DFT results

Crystal & Case & Functional & Remark & Result \\
\hline
clean molybdenum (110) surface & MoO2Cl2 adsorbed on a full inhibitor layer of (dimethylamino)dimethyl(octyl)silane (bound by SiMe2(nOct)(NMe2) → SiC12H28N* + ½ H2; 2.6 per nm²), at a gas pressure of 10 Pa, in a 1.54 nm² simulation cell & transition-state theory on rev-vdW-DF2//r2SCAN+rVV10 & not checked against measurements; the adsorbed precursor is ionized, so this holds only at about one per cell; with estimated vibrations & lg θ_eq for molecular adsorption at 400 °C, with no reactions considered -4.9 \\
hydroxylated rutile SnO2(110) carrying 4.7 terminal OH per nm² and 4.7 bridging OH per nm² & bis(cyclopentadienyl)ruthenium adsorbed, at a gas pressure of 10 Pa, in a 1.29 nm² simulation cell & transition-state theory on r2SCAN+rVV10 & not checked against measurements; an electron probably moves on adsorption; sensitive to the slab's thickness & lg θ_eq for molecular adsorption at 250 °C, with no reactions considered -6.5 \\
clean tungsten (110) surface & H2O adsorbed on a full inhibitor layer of 1,3-dimethylimidazol-2-ylidene (bound by IMe → C5H7N2* + ½ H2; 3.4 per nm²), at a gas pressure of 10 Pa, in a 1.48 nm² simulation cell & transition-state theory on rev-vdW-DF2//r2SCAN+rVV10 & r2SCAN+rVV10 missed its lab check on layers' densities and losses & lg θ_eq for molecular adsorption at 250 °C, with no reactions considered -8.2 \\
amorphous Ta2O5 with 4.7 OH per nm² & tricarbonyl(trimethylenemethane)ruthenium adsorbed on a full inhibitor layer of butylphosphonic acid (bound by BuPO3H2 + OH* → PC4H10O3* + H2O; 4.7 per nm²), less one molecule per cell,, 1.27 nm² cell, gas at 10 Pa & transition-state theory on r2SCAN+rVV10 & not checked against measurements; one patch of a glass that a learned potential made; the reference layer relaxed to a lower form; the slab has a lower form; with estimated vibrations & lg θ_eq for molecular adsorption at 250 °C, with no reactions considered -8.0 \\
model native oxide of Mo: a-MoO3, 4.1 OH nm⁻² & bis(ethylcyclopentadienyl)ruthenium adsorbed on a full inhibitor layer of pyridine (bound by pyridine → C5H4N* + H*; 2.0 per nm²), less one molecule per cell,, at a gas pressure of 10 Pa, in a 1.46 nm² simulation cell & transition-state theory on r2SCAN+rVV10 & not checked against measurements; one patch of a glass that a learned potential made; with estimated vibrations & lg θ_eq for molecular adsorption at 250 °C, with no reactions considered -5.7 \\
amorphous HfO2 with 6.7 OH per nm² & tetrakis(dimethylamido)hafnium adsorbed on a full inhibitor layer of imidazole (bound by imidazole + OH* → C3H3N2* + H2O; 3.3 per nm²), less one molecule per cell,, 1.19 nm² cell, gas at 10 Pa & transition-state theory on HSE06-D3(BJ)//r2SCAN+rVV10 & not checked against measurements; a better pose may have been missed; one patch of a glass that a learned potential made; with estimated vibrations & lg θ_eq for molecular adsorption at 250 °C, with no reactions considered -1.8 \\
clean cobalt (0001) surface & HfCl4 adsorbed on a full inhibitor layer of trimethoxy(propyl)silane (bound by Si(nPr)(OMe)3 → SiC6H15O3* + ½ H2; 1.4 per nm²), at a gas pressure of 10 Pa, in a 1.47 nm² simulation cell & transition-state theory on optB88-vdW//r2SCAN+rVV10 & not checked against measurements; the inhibitors move aside, over an unknown barrier; with estimated vibrations & lg θ_eq for molecular adsorption at 250 °C, with no reactions considered 0.0 \\
a-Al2O3 with a surface OH coverage of 7.2 per nm² & bis(acetylacetonato)dioxomolybdenum adsorbed on a full inhibitor layer of acetic acid (bound by AcOH + OH* → C2H3O2* + H2O; 5.4 per nm²), at a gas pressure of 10 Pa, in a 1.11 nm² simulation cell & transition-state theory on ωB97M-V//r2SCAN+rVV10 & not checked against measurements; crowded by its periodic images; one patch of a glass that a learned potential made; the reference layer relaxed to a lower form; the slab has a lower form; with estimated vibrations & lg θ_eq for molecular adsorption at 250 °C, with no reactions considered -5.1 \\